tetragonal Ta4CoW5 (space group P4/mmm), fixed Ta4NbW5 cell
functional: HSE06
density of states within about 0.2 eV of the Fermi energy: 0.475 states/eV per atom
near-EF spin polarization: 3.28 %
largest local spin magnetic moment μ_spin: 2.086 μB

rhombohedral Fe3Cu4 (space group R3)
functional: r2SCAN
density of states within about 0.2 eV of the Fermi energy: 0.767 states/eV per atom
near-EF spin polarization: -64.56 %
largest local spin magnetic moment μ_spin: 2.788 μB

HfAuGa (space group P-62m), on the lattice of HfRhGa
functional: OFR2
density of states within about 0.2 eV of the Fermi energy: 0.524 states/eV per atom

tetragonal IrAl8 (space group I4/mmm), biaxial ε∥ = -2.25%, (110) plane
functional: r2SCAN
density of states within about 0.2 eV of the Fermi energy: 0.398 states/eV per atom
E(ε) − E(0): 11.83 meV atom⁻¹
mean in-plane stress σ∥ (positive = tensile): -5.923 GPa

tetragonal PtNi2CuAl4 (space group P4mm)
functional: vdW-DF-cx
density of states within about 0.2 eV of the Fermi energy: 0.321 states/eV per atom

orthorhombic Ru3Al2B2 (space group Cmmm)
functional: r2SCAN
density of states within about 0.2 eV of the Fermi energy: 0.357 states/eV per atom
shear modulus (VRH average): 116.7 GPa
Young's modulus E in the Hill approximation: 303.2 GPa
Poisson's ratio (Voigt–Reuss–Hill average): 0.299
longitudinal sound speed in the polycrystalline material: 7.100 km/s
aggregate shear-wave velocity VS: 3.800 km/s

tetragonal Cd2SnGeAs4 (space group I-42m)
functional: r2SCAN
density of states within about 0.2 eV of the Fermi energy: 0.068 states/eV per atom

tetragonal Ti2CoSi2 (space group P4/mbm)
functional: LDA
density of states within about 0.2 eV of the Fermi energy: 0.504 states/eV per atom

tetragonal Mn3FeAl4 (space group P4/mmm), ε_[001] = -4.5%, uniaxial
functional: LDA
density of states within about 0.2 eV of the Fermi energy: 0.996 states/eV per atom
near-EF spin polarization: -76.15 %
largest local spin magnetic moment μ_spin: 1.771 μB
E_MAE (easy axis > 0): 0.040 meV atom⁻¹
volumetric magnetocrystalline anisotropy Kmc (positive for easy axis, negative for easy plane): 0.546 MJ/m³
orbital moment m_orb of the most strongly magnetic element: 0.062 μB

tetragonal La2Au3Al4Ge (space group P-4m2), ε_[100] = -1%, uniaxial
functional: PBEsol
density of states within about 0.2 eV of the Fermi energy: 0.382 states/eV per atom
E(ε) − E(0): 0.585 meV atom⁻¹
σ_uniaxial (tensile > 0): -0.975 GPa

tetragonal TaVSi2As2 (space group P4mm), +3.6% (110) biaxial strain, out-of-plane dimension fixed
functional: HSE06
density of states within about 0.2 eV of the Fermi energy: 0.184 states/eV per atom
E(ε) − E(0): 48.90 meV atom⁻¹
mean in-plane stress σ∥ (positive = tensile): 13.12 GPa

orthorhombic Al4NAs3 (space group Amm2)
functional: PBEsol
density of states within about 0.2 eV of the Fermi energy: 0.138 states/eV per atom

orthorhombic BaSrRu2O6 (space group Imm2)
functional: optB88-vdW
density of states within about 0.2 eV of the Fermi energy: 0.589 states/eV per atom
near-EF spin polarization: -4.23 %
largest local spin magnetic moment μ_spin: 0.993 μB

orthorhombic DyCoAl2 (space group Cmcm)
functional: PBEsol+SOC
density of states within about 0.2 eV of the Fermi energy: 2.227 states/eV per atom
largest local spin magnetic moment μ_spin: 4.594 μB
magnitude of the largest atomic orbital magnetic moment: 2.826 μB

cubic barium plutonate (space group Pm-3m)
functional: OFR2
remark: doubtful
density of states within about 0.2 eV of the Fermi energy: 0.402 states/eV per atom
near-EF spin polarization: 100 %

hexagonal Nb3Hf3GeSi2 (space group P-62m), fixed Zr3Hf3GeSi2 cell
functional: optB86b-vdW
density of states within about 0.2 eV of the Fermi energy: 0.533 states/eV per atom

cubic MoPt3 (space group Pm-3m), biaxial ε∥ = +0.75%, (001) plane
functional: r2SCAN
density of states within about 0.2 eV of the Fermi energy: 0.706 states/eV per atom
average electron speed at the Fermi level: 3.716 10⁵ m/s
near-EF spin polarization: 69.65 %
largest local spin magnetic moment μ_spin: 1.690 μB
E(ε) − E(0): 1.616 meV atom⁻¹
mean in-plane stress σ∥ (positive = tensile): 2.389 GPa

orthorhombic TiAlMo5 (space group Fmm2), at 3 GPa
functional: LDA
density of states within about 0.2 eV of the Fermi energy: 0.706 states/eV per atom

rhombohedral ZrW3CrN5 (space group R3m)
functional: TM
remark: doubtful
density of states within about 0.2 eV of the Fermi energy: 0.417 states/eV per atom

MgCuAgZn6 (space group Cm)
functional: r2SCAN
density of states within about 0.2 eV of the Fermi energy: 0.242 states/eV per atom

FePd3B4 (space group Pmm2)
functional: r2SCAN
density of states within about 0.2 eV of the Fermi energy: 0.289 states/eV per atom
near-EF spin polarization: -7.67 %
largest local spin magnetic moment μ_spin: 1.938 μB

ZrTe (space group F-43m)
functional: r2SCAN
density of states within about 0.2 eV of the Fermi energy: 1.719 states/eV per atom
average electron speed at the Fermi level: 2.462 10⁵ m/s
E − E(I41md): 830.5 meV atom⁻¹

rhombohedral MoZrCSi (space group R3m), at 3 GPa
functional: PBEsol
density of states within about 0.2 eV of the Fermi energy: 0.434 states/eV per atom
average electron speed at the Fermi level: 3.308 10⁵ m/s

rhombohedral Ti2SbBi (space group R-3m)
functional: optB88-vdW
density of states within about 0.2 eV of the Fermi energy: 0.943 states/eV per atom
average electron speed at the Fermi level: 2.233 10⁵ m/s